According to GGA-PBEsol, AlTiO3 in R3c has a density ρ of 4.311 g/cm3, an average nearest-neighbor distance of 1.898 Å, an a of 4.959 Å, a cell length c of 13.33 Å, a mean separation ⟨d⟩ between aluminum and its 6 closest neighbors of 1.932 Å and a mean separation ⟨d⟩ between titanium and its 6 closest neighbors of 2.040 Å.
According to GGA-PBE, an Y atom occupying a Zr lattice site (Y_Zr) in ZrHf in P-6m2 (1-in-18 replacement) has a DOS within ~0.4 eV of EF of 0.999 states/eV per atom.
At the PBE+D3(BJ) level, a neutral In monovacancy (V_In) (next to 4 As) in GaIn2As2Sb in P3m1 (calculated in a cell of 24 atoms) shows a DOS within ~0.4 eV of EF of 0.350 states/eV per atom.
At the optB88-vdW level, a sheet of Ge4H (with Cl for the outermost H) shows a vacuum work function of 5.89 eV.
According to r²SCAN, a neutral Si vacancy (next to 4 Si, 3 Ti and 1 Zr) in ZrTi3Si8 in Amm2 (36-atom cell) has a mean outward relaxation of the nearest neighbours around the defect of 0.001 Å and a largest displacement magnitude among host-lattice atoms of 0.132 Å.
According to GGA-PBEsol, In2Ga3PAs4 in I-4m2 has a softest optical mode frequency at q = 0 (negative if unstable) of 48.44 1/cm.
According to GGA-PBE, a neutral Si monovacancy (V_Si) in SiGe7 in P-43m (calculated in a cell of 32 atoms) has a calculated energy of the lowest unoccupied state relative to the highest occupied state of 0.000 eV.
According to DFT-LDA, CuAl2(1 0 0) surface in C2/m (20.1 Å thick layer) has a vacuum work function of 4.36 eV.
At the PW91 level, VLaN2F2(1 1 0) surface in Imma (10.7 Å thick layer) shows an ionisation energy of 5.27 eV.
At the GGA-PBEsol level, NbZrHf3C3N2 in Imm2 shows an enthalpy of formation of -1.34 eV atom⁻¹.
At the MACE-MPA-0+D3(BJ) (machine-learned potential) level, Se2S in P1 (remark: doubtful: it relaxed to a cell whose proportions differ from the given one's by over 8%) shows a mixing enthalpy (reference states: Se and S, both in space group P3221) of 29.53 meV per atom.
At the PBE+D3(BJ) level, SnTiF8 in Cmmm shows a density ρ of 4.012 g/cm3, an average nearest-neighbor distance of 1.892 Å, an a of 5.691 Å, a length of lattice vector b of 8.124 Å, a cell length c of 5.705 Å and a mean separation ⟨d⟩ between tin and its 6 closest neighbors of 2.019 Å.
According to GGA-PBEsol, Cu substituting for Mg (site 1 of 2) in Mg2SnSiN4 in I-4 (1 in 8) has an a of 4.704 Å, a cell length c of 8.757 Å, an average distance from the dopant site to its 4 nearest neighbors of 2.080 Å and an atomic volume change ΔΩ/Ω0 of -0.770 %.
At the GGA-PBEsol level, a neutral Si monovacancy (V_Si) (site 1 of 2) in SrBaSi4 in P2/m (24-atom supercell, referenced to the pure elements) shows a formation energy of 0.97 eV.
At the PBE+D3 level, a sheet of Sb2SeS2 shows an electron affinity χ of 5.06 eV.
At the r²SCAN+D3(BJ) level, γ-brass Cd8Au5 (remark: doubtful) shows a DOS within ~0.4 eV of EF of 0.216 states/eV per atom.